With DFT-r2SCAN, we obtain for RbNa3WO5 in C2/m a ⟨q_Bader⟩(Rb) of 0.84 e, a ⟨q_Bader⟩(Na) of 0.87 e, a ⟨q_Bader⟩(W) of 2.98 e and a ⟨q_Bader⟩(O) of -1.29 e. Calculations on In1 La2 Pd1 in P4/mmm, No. 123 with DFT-r2SCAN yield a σ_abs/V for a small spherical nanoparticle in water at λ = 400–700 nm of 20 μm²/μm³ and a σ_abs/V for a small spherical nanoparticle in water at λ = 700–1350 nm of 5.4 μm²/μm³. Calculations on CsPaUO6 in Imma with DFT-r2SCAN yield a splitting of the top two valence bands of 0.00 eV. Calculations on Mn2 Pd8 Sb1 in C2/m, No. 12 with DFT-r2SCAN yield a Mn 3d orbital occupancy per atom of 5.4, an occupied Mn 3d band centre relative to E_F of -3.20 eV, a Pd 4d orbital occupancy per atom of 9.4, an occupied Pd 4d band centre relative to E_F of -2.83 eV, a Sb 5s orbital occupancy per atom of 1.6 and an occupied Sb 5s band centre relative to E_F of -10.21 eV. Calculations on CoNb2O6 in C2/m with r2SCAN+U yield an E_hull of 51 meV atom⁻¹ and a density ρ of 5.46 g cm⁻³. When CoNb2O6 (Pbcn) is measured, the density is 5.56 g/cm³. Calculations on Cu4 Dy3 Ge4 in Immm, No. 71 with DFT-r2SCAN yield a ρ × λ (worst axis) of 47.2 ×10⁻¹⁶ Ω m². Calculations on Tb2FeSi2 in C2/m with DFT-r2SCAN yield a bare conduction-electron plasma energy E_p of 1.28 eV, a minimum unscreened ħω_p over polarizations of 1.04 eV, a ħω of the lowest plasmon of 15.78 eV, an α_s (opaque sample) of 50 %, a daylight transmittance of a 10 nm film of 29 % and a width of the hyperbolic frequency range of 0.00 eV. With r2SCAN shifted to the HSE06 gap, we obtain for H8 K1 N4 Y1 in C2/c, No. 15 a refractive index extrapolated to infinite wavelength of 1.64, an ε_inf of 2.70, a 589 nm refractive index of 1.67, a Δn(λ → ∞) of 0.029, a Δn(589 nm) of 0.037 and an Abbe's number of 34. With DFT-r2SCAN, we obtain for tetragonal Na3SbS4 in P-421c a Sb 5s orbital occupancy per atom of 1.3, an occupied Sb 5s band center relative to the valence band maximum of -10.41 eV, a Sb 5p orbital occupancy per atom of 2.5, a S 3p orbital occupancy per atom of 4.9 and an occupied S 3p band center relative to the valence band maximum of -1.62 eV. With DFT-r2SCAN, we obtain for In5 Ir2 Sc4 in P2/m, No. 10 an elastic stiffness constant C11 of 142 GPa, an elastic stiffness constant C12 of 46.9 GPa, an elastic stiffness constant C13 of 56.5 GPa, an elastic stiffness constant C22 of 115 GPa, an elastic stiffness constant C23 of 60.9 GPa and an elastic stiffness constant C33 of 150 GPa. Calculations on In3 La1 Mg1 Ni1 in Pmma, No. 51 with DFT-r2SCAN yield a width of the hyperbolic frequency range of 0.00 eV and an avg. Im ε_inter for λ from 800 to 2500 nm of 38. Calculations on Ga2 Hf6 Ru1 in P-62m, No. 189 with DFT-r2SCAN yield a DOS at E_F with SOC of 0.92 per eV per atom. Calculations on Au2 Ca1 In1 Zn2 in P-3m1, No. 164 with DFT-r2SCAN yield a reflectance (λ = 450 nm) of 68 %, a reflectance (λ = 550 nm) of 71 %, a reflectance (λ = 633 nm) of 68 % and a reflectance (λ = 650 nm) of 67 %. Calculations on Cl10 Co1 Gd6 in P-1, No. 2 with r2SCAN+rVV10 yield a calculated band gap of 0.41 eV. With DFT-r2SCAN, we obtain for As1 Ni2 Sc5 in I4/mcm, No. 140 a volume of 18.6 Å^3/atom. With DFT-r2SCAN, we obtain for LaRuZn11 in C2/m an elastic stiffness constant C46 of -2.3 GPa. Calculations on Cs1 I6 In2 Pu1 in P1, No. 1 with r2SCAN+rVV10 shifted to the HSE06 gap yield a refractive index extrapolated to infinite wavelength of 2.09, an ε_inf of 4.38, a 589 nm refractive index of 2.29, a Δn(λ → ∞) of 0.097, a Δn(589 nm) of 0.167 and an E_onset (direct absorption, α = 1/μm) of 2.08 eV. With r2SCAN+rVV10, we obtain for K3Pm2TbSe6 in C2/m a formation energy from the elements of -2.05 eV/atom. Calculations on chalcopyrite CdSnAs2 in I-42d with r2SCAN+rVV10 yield a Cd 4d PDOS at E_F (states/eV/Cd atom) of 0.00, a Sn 5s PDOS at E_F (states/eV/Sn atom) of 0.00, a Sn 5p PDOS at E_F (states/eV/Sn atom) of 0.00, an As 4s PDOS at E_F (states/eV/As atom) of 0.00 and an As 4p PDOS at E_F (states/eV/As atom) of 0.002. Calculations on Hf1 Ir1 Ta1 in Pmmn, No. 59 with DFT-r2SCAN yield a Hf 5d orbital occupancy per atom of 3.0, an occupied Hf 5d band centre relative to E_F of -2.58 eV, a Ta 5d orbital occupancy per atom of 4.0, an occupied Ta 5d band centre relative to E_F of -2.38 eV, an Ir 5d orbital occupancy per atom of 7.9 and an occupied Ir 5d band centre relative to E_F of -3.45 eV. With r2SCAN+rVV10, we obtain for Ca1 Rb2 Sb2 Yb1 in P-4m2, No. 115 an E_hull of 2 meV atom⁻¹, a cohesive energy of 2.91 eV/atom, a density ρ of 4.36 g cm⁻³ and a formation energy E_f calculated with spin–orbit coupling (SOC) of -0.942 eV/atom. Calculations on Ce1 I8 Sn2 in C2/m, No. 12 with r2SCAN+rVV10 yield an E_hull of 102 meV atom⁻¹, a cohesive energy of 2.89 eV/atom, a density ρ of 4.85 g cm⁻³ and a formation energy E_f calculated with spin–orbit coupling (SOC) of -0.800 eV/atom. Calculations on As2 Cl1 La5 O10 in C2/m, No. 12 with DFT-r2SCAN yield a zz component of the As electric-field-gradient tensor in its principal axis system of -25.7 ×10²¹ V/m², an EFG asymmetry parameter η at the As site of 0.16, a size of the As NMR quadrupolar coupling C_Q of 193 MHz, a position of the highest-frequency peak in the arsenic NQR spectrum of 96.9 MHz, a zz component of the Cl electric-field-gradient tensor in its principal axis system of -3.45 ×10²¹ V/m² and an EFG asymmetry parameter η at the Cl site of 0.98. With DFT-r2SCAN, we obtain for Cd4 Mg2 Sr1 in I4/mmm, No. 139 a Sr 4d PDOS at E_F (states/eV/Sr atom) of 0.42 and a Cd 4d PDOS at E_F (states/eV/Cd atom) of 0.004.